First-principles data

| Crystal | Case | Functional | Remark | Result |
|---|---|---|---|---|
| adsorbed gold cluster of 4 atoms on clean GaAs(110) | minimum-energy configuration found, non-reacted with the surface | rev-vdW-DF2 | the same calculation in r2SCAN+rVV10 missed its lab check; the flat form isn't level | energy gain per atom on clustering of isolated adatoms (positive if clustering is favourable) 0.50 eV; E_detach (one atom to an isolated adatom) 0.44 eV; E_form per atom (vs. bulk metal) 0.63 eV; Eb/n relative to isolated gas-phase atoms (positive = bound) 2.74 eV; dissociation energy into adsorbed 2-atom and 2-atom clusters 0.20 eV |
| free-standing slab model of the anatase (I41/amd) TiO2 (100) surface containing 8 cation layers | 2×1 surface unit cell, area 72 Å², H2O adsorbed on both sides, 7 on each | one-shot HSE06 on r²SCAN+rVV10 orbitals and geometries | this method missed its lab check; some molecules are loosely bound and turn easily; sensitive to the arrangement of H; the k-mesh can miss a band edge | bulk-referenced ionization potential (average of the two surfaces) 7.32 eV |